formula	symmetry	system	theory	remark	result	observed
TiGa	P4/nmm	-	WC	-	density of states within about 0.2 eV of the Fermi energy 0.920 states/eV per atom; average electron speed at the Fermi level 2.705 10⁵ m/s	-
rhombohedral AlInO₃	R3c, No. 161	-0.8% biaxial strain parallel to (0001)	PBEsol	-	ε_⊥ (normal to the (0001) plane) 0.598 %	-
hexagonal Ag₃Ni₃Sn₂	P6̄m2, No. 187	-	r2SCAN+rVV10	doubtful: it includes the strain energy of another functional's geometry	formation energy from the elements 0.10 eV atom⁻¹	-
triclinic LuAgV₄O₁₂	P1̄, No. 2	+1% (001) biaxial strain, out-of-plane dimension fixed	PBEsol	doubtful	hole conductivity effective mass (directional harmonic mean) 9.233 m0	-
cubic PbZrO₃	-	-	PBE+U	doubtful	hole conductivity effective mass (directional harmonic mean) 1.624 m0	-
3R-WS2	R3m	-	vdW-DF-cx	-	calculated bandgap energy 0.93 eV	optical gap = 2.07 eV (3R)
SrBF4I	F-43m	-	PBE	-	cell parameter a 8.013 angstrom; volumetric mass density 3.891 g/cm³; average nearest-neighbor distance 1.969 angstrom	-
cubic AlCu	Pm3̄m, No. 221	-	PET-OMAD-S (machine-learned potential)	-	formation energy from the elements -0.16 eV atom⁻¹	AlCu (C2/m): formation enthalpy = -9.8 kcal/mol (298 K)